PtCuAl4 (#166), neutral C at an interstitial site, 24-atom simulation cell by r2SCAN+SOC -> density of states within about 0.4 eV of the Fermi energy 0.297 states/eV per atom